Crystal; Case; Method; Remark; Arrhenius activation energy of molecular desorption (400 °C) [eV]; Log10 of the prefactor of molecular desorption in s⁻¹ (400 °C); Log10 of the rate constant of molecular desorption in s⁻¹ (250 °C); Log10 of the rate constant of molecular desorption in s⁻¹ (400 °C); Log10 of the rate constant of molecular desorption in s⁻¹ (550 °C)
amorphous HfO2 with 6.7 OH per nm²; "MoO2Cl2 adsorbed on a full inhibitor layer of 3-hexyne (bound by hexyne + H* → C6H11*; 2.5 per nm²), less one molecule per cell,, 1.19 nm² cell"; transition-state theory on r2SCAN+rVV10; "not checked against measurements; one patch of a glass that a learned potential made; with estimated vibrations"; 0.90; 17.9; 9.2; 11.2; 12.4